Within r2SCAN with HSE06 band edges, Cr_Ni in La2MgNiO6 in R-3 (at the defect's most favorable μ limit) is found to have a formation energy with Fermi level in mid gap of -0.09 eV.
Ti on Al's site in BeAl2SiN4 in I-42m (in the growth that favours it most) was studied in r2SCAN with HSE06 band edges (remark: further charges may be stable), where its formation energy with Fermi level in mid gap equals 0.78 eV.
Within r2SCAN+rVV10 with HSE06 band edges, Ta_W in O8P2W in C2/m (at the defect's most favorable μ limit) is found to have a formation energy with Fermi level in mid gap of 1.64 eV.
Al on Hf's site in Hf3ZrO8 in I-42m (site 2a at 0 0 0, in the growth that favours it most) was studied in r2SCAN with HSE06 band edges, where its formation energy with Fermi level in mid gap equals 0.21 eV.
Within r2SCAN with HSE06 band edges, interstitial Ca in orthorhombic CaZrO3 in Pnma (in the growth that favours it most) is found to have a formation energy with Fermi level in mid gap of 0.98 eV.
W_Nb in Wadsley–Roth Nb9O25P in I-4 (2a site at x = 0, y = 0, z = 0, growth conditions giving the lowest defect formation energy) was studied in r2SCAN with HSE06 band edges (remark: By its imaginary polar vibration the perfect crystal would distort at 0 K, and these numbers are for the undistorted form), where its formation energy with Fermi level in mid gap equals -1.39 eV.
Within r2SCAN+rVV10 with HSE06 band edges, Sn_As in As2Se2Te in C2/m (most favourable growth environment for this defect, position 4i, (x, y, z) = (0.12, 0, 0.43)) is found to have a formation energy with Fermi level in mid gap of 0.53 eV.
B_C in Al6C3N2 in R-3m (3a site at x = 0, y = 0, z = 0, growth conditions giving the lowest defect formation energy) was studied in r2SCAN with HSE06 band edges (remark: Its formation energy is below zero at every Fermi level, so either the crystal takes up this defect in bulk, or a competing phase that would limit it isn't listed), where its formation energy with Fermi level in mid gap equals -0.33 eV.
Sr on Mg's site in Sr2MgWO6 in I4/m (in the growth that favours it most) was studied in r2SCAN with HSE06 band edges, where its formation energy with Fermi level in mid gap equals 2.11 eV.
Mn_Zr in lanthanum zirconate in C2/m (at the defect's most favorable μ limit) was studied in r2SCAN with HSE06 band edges, where its formation energy with Fermi level in mid gap equals 1.51 eV.
Y_Ba in Ba2LaNbO6 in C2/m (at the defect's most favorable μ limit) was studied in r2SCAN with HSE06 band edges (remark: further charges may be stable), where its formation energy with Fermi level in mid gap equals 0.76 eV.
Within r2SCAN with HSE06 band edges, La_Ba in Ba2N2Zn in I4/mmm (at the defect's most favorable μ limit) (remark: further charges may be stable) is found to have a formation energy with Fermi level in mid gap of -0.20 eV.
Within r2SCAN with HSE06 band edges, Pm_Zn in α-zinc pyrovanadate in C2/c (at the defect's most favorable μ limit) (remark: further charges may be stable) is found to have a formation energy with Fermi level in mid gap of 0.76 eV.
Within r2SCAN with HSE06 band edges, W_Sb in BiO6SbSn in P312 (at the defect's most favorable μ limit) (remark: further charges may be stable) is found to have a formation energy with Fermi level in mid gap of 0.48 eV.
Within r2SCAN with HSE06 band edges, O_N in Hf2N2Se in P63/mmc (at the defect's most favorable μ limit) (remark: further charges may be stable) is found to have a formation energy with Fermi level in mid gap of -0.51 eV.
F_O in B2Ba2CaO6 in C2/m (most favourable growth environment for this defect, position 4i, (x, y, z) = (0.28, 0, 0.18)) was studied in r2SCAN with HSE06 band edges, where its formation energy with Fermi level in mid gap equals 0.49 eV.